Computed values

| formula | space group | functional | remark | spin stiffness D [meV Å²] | magnetic exchange stiffness (Aex) [pJ/m] |
|---|---|---|---|---|---|
| monoclinic PbAg2TlF8 | P2/m | r²SCAN | - | 142 | 0.32 |
| cubic ordered Zr0.5Ti0.5Co2 | F-43m | r²SCAN | - | 338 | 7.0 |
| orthorhombic ordered CrSI0.5Cl0.5 | Pmm2 | r2SCAN+rVV10 | - | 44 | 0.78 |
| Sc6PtSn2 | P-62m | r²SCAN | - | 812 | 5.6 |
| tetragonal MnW2Ti2 | I4/mmm | r²SCAN | - | 951 | 8.9 |
| trigonal Hg2NaK3F9 | P-3m1 | r²SCAN | - | 396 | 0.63 |
| cubic Ni2CuO4 | Fd-3m | r²SCAN | - | 2030 | 12 |
| Y2Co2Al | Immm | r²SCAN | - | 965 | 9.2 |
| Pd6PtAg | P4/mmm | r²SCAN | - | 724 | 5.8 |
| quadruple perovskite Mn4Cu3CaO12 | - | r²SCAN | - | 150 | 2.9 |
| monoclinic ordered K0.5Li0.5RuO4 | C2/m | r²SCAN | - | 154 | 0.66 |
| tetragonal Rh5NiV2 | I4/mmm | r²SCAN | - | 514 | 1.5 |
| κ-Co3AlC | Pm-3m | r²SCAN | - | 585 | 13 |
| orthorhombic AlFeTi | Cmcm | r²SCAN | - | 659 | 8.2 |
| orthorhombic GaMn3V4 | Pmmm | r²SCAN | may be wrong, to judge by measurements | 12700 | 49 |
| Cs6NbF12 | R-3 | r²SCAN | - | 248 | 0.18 |